With r2SCAN+rVV10, we obtain for the etch step (*Ge)2(*GeH)SiF + HF(g) + H2O(g) → (*Ge)(*GeH)SiF2 + *GeH + H2O(g) (HF breaking the Si-Ge back bond, with H2O as the proton's relay; Ge in place of three of the site's Si neighbours) on (2×1)-reconstructed Si(100) carrying one H on every dimer atom (surface area of 1.18 nm² per cell) a product-state length of the new Si-F bond of 1.60 Å and a product-state length of the new Ge-H bond of 1.54 Å. Calculations on the etch step (*O)3Si(CH3) + HF(g) + H2O(g) → (*O)3SiF + CH4(g) + H2O(g) (HF replacing CH3, with H2O as the proton's relay) on amorphous SiO2 with 4.1 Si-CH3 per nm² (bonded neighbors of one Si in the initial state: O (1.62 Å), O (1.64 Å), O (1.67 Å), C (1.85 Å), lateral cell area 1.45 nm²) with r2SCAN+rVV10 (remark: may include the release of crowding strain; one patch of a glass that a learned potential made; one site of one small amorphous model) yield a product-state length of the new Si-F bond of 1.58 Å.